formula & system & method & mean Bi–host bond length with Bi in the top atomic layer [angstrom] & avg. Bi-host bond length (Bi in atomic layer 2) [angstrom] & ⟨d(Bi–host)⟩ for Bi in atomic layer 3 [angstrom] & mean length of the Bi atom's bonds to the host in the fourth atomic layer [angstrom] & mean length of the Bi atom's bonds to the host (in the eighth atomic layer) [Å] & mean Bi–host bond length at a top-layer site stripped of its H [angstrom] \\
\hline
hydrogen-passivated germanium (111) surface & neutral Bi atom on Ge's site, 1.25 nm² simulation cell & r²SCAN+rVV10 & 2.85 & 2.72 & 2.72 & 2.70 & 2.70 & 2.71 \\